| Compound | Symmetry | System | Method | Result |
|---|---|---|---|---|
| Pb2SSe | R-3m | under +3% shear between [1-100] and [0001] | DFT (PBE) | average nearest-neighbor distance 2.993 Å; shortest Se–X distance (X in the first shell) 3.053 Å; distance from Se to its farthest first-shell neighbor 3.116 Å |
| smithsonite (ZnCO3) | - | +1.5% [1-100] uniaxial strain, lateral dimensions fixed | DFT (PBEsol) | average nearest-neighbor distance 1.454 Å; shortest Zn–X distance (X in the first shell) 2.102 Å; distance from Zn to its farthest first-shell neighbor 2.132 Å |